Task: estimate the optB86b-vdW result for a 5-layer stack of BN in Ab Ca Ab Ba Ac stacking (sites lettered from the bottom, anions in capitals) (remark: not checked against measurements).
Answer: vdW gap d<sub>vdW</sub> between layers 1 and 2 from the bottom (atomic plane to atomic plane) 3.255 angstrom, vdW gap d<sub>vdW</sub> between layers 2 and 3 from the bottom (atomic plane to atomic plane) 3.248 angstrom, vdW gap d<sub>vdW</sub> between layers 3 and 4 from the bottom (atomic plane to atomic plane) 3.263 angstrom and vdW gap d<sub>vdW</sub> between layers 4 and 5 from the bottom (atomic plane to atomic plane) 3.255 angstrom

Task: estimate the r2SCAN+rVV10 result for a 5-layer stack of WS2 in AbA CaC BcB AbA BaB stacking (bottom-up stacking notation, uppercase anions).
Answer: vdW gap d<sub>vdW</sub> between layers 1 and 2 from the bottom (atomic plane to atomic plane) 3.128 angstrom, vdW gap d<sub>vdW</sub> between layers 2 and 3 from the bottom (atomic plane to atomic plane) 3.118 angstrom, vdW gap d<sub>vdW</sub> between layers 3 and 4 from the bottom (atomic plane to atomic plane) 3.118 angstrom and vdW gap d<sub>vdW</sub> between layers 4 and 5 from the bottom (atomic plane to atomic plane) 3.136 angstrom

Task: estimate the rev-vdW-DF2 result for a 5-layer stack of MoS2 in AbA BaB CbC BcB CbC stacking (bottom-up stacking notation, uppercase anions) (remark: not checked against measurements).
Answer: vdW gap d<sub>vdW</sub> between layers 1 and 2 from the bottom (atomic plane to atomic plane) 3.040 angstrom, vdW gap d<sub>vdW</sub> between layers 2 and 3 from the bottom (atomic plane to atomic plane) 3.015 angstrom, vdW gap d<sub>vdW</sub> between layers 3 and 4 from the bottom (atomic plane to atomic plane) 3.041 angstrom and vdW gap d<sub>vdW</sub> between layers 4 and 5 from the bottom (atomic plane to atomic plane) 3.041 angstrom

Task: estimate the LDA result for a 4-layer stack of InSe in AbbA CaaC AccA CaaC stacking (sites lettered from the bottom, anions in capitals) (remark: not checked against measurements).
Answer: vdW gap d<sub>vdW</sub> between layers 1 and 2 from the bottom (atomic plane to atomic plane) 2.872 angstrom, vdW gap d<sub>vdW</sub> between layers 2 and 3 from the bottom (atomic plane to atomic plane) 2.951 angstrom and vdW gap d<sub>vdW</sub> between layers 3 and 4 from the bottom (atomic plane to atomic plane) 2.949 angstrom

Q: What does LDA give for a stack of α-In2Se3-type Ga2Se3 (fourfold side down), α-In2Se3-type Ga2Se3 (fourfold side down) and α-In2Se3-type Ga2Se3 (fourfold side up) (bottom to top) in AbBcA BaAcB AcBbA stacking (bottom-up stacking notation, uppercase anions) (remark: not checked against measurements; rough, as the gap is nearly or fully closed)?
A: The vdW gap d<sub>vdW</sub> between layers 1 and 2 from the bottom (atomic plane to atomic plane) is 3.047 angstrom and the vdW gap d<sub>vdW</sub> between layers 2 and 3 from the bottom (atomic plane to atomic plane) is 2.900 angstrom.

Q: What does optB86b-vdW give for a 5-layer stack of WSe2 in AbA BcB CaC AcA CaC stacking (bottom-up stacking notation, uppercase anions) (remark: not checked against measurements)?
A: The vdW gap d<sub>vdW</sub> between layers 1 and 2 from the bottom (atomic plane to atomic plane) is 3.197 angstrom, the vdW gap d<sub>vdW</sub> between layers 2 and 3 from the bottom (atomic plane to atomic plane) is 3.198 angstrom, the vdW gap d<sub>vdW</sub> between layers 3 and 4 from the bottom (atomic plane to atomic plane) is 3.188 angstrom and the vdW gap d<sub>vdW</sub> between layers 4 and 5 from the bottom (atomic plane to atomic plane) is 3.188 angstrom.

Task: estimate the LDA result for MoSe<sub>2</sub> (4 layers, AbA BcB CaC BcB from bottom to top) (bottom-up stacking notation, uppercase anions) (remark: not checked against measurements).
Answer: vdW gap d<sub>vdW</sub> between layers 1 and 2 from the bottom (atomic plane to atomic plane) 3.039 angstrom, vdW gap d<sub>vdW</sub> between layers 2 and 3 from the bottom (atomic plane to atomic plane) 3.044 angstrom and vdW gap d<sub>vdW</sub> between layers 3 and 4 from the bottom (atomic plane to atomic plane) 3.040 angstrom

Task: estimate the optB86b-vdW result for a 3-layer stack of H-MoTe2 in AbA BcB CaC stacking (sites lettered from the bottom, anions in capitals) (remark: not checked against measurements).
Answer: vdW gap d<sub>vdW</sub> between layers 1 and 2 from the bottom (atomic plane to atomic plane) 3.447 angstrom and vdW gap d<sub>vdW</sub> between layers 2 and 3 from the bottom (atomic plane to atomic plane) 3.447 angstrom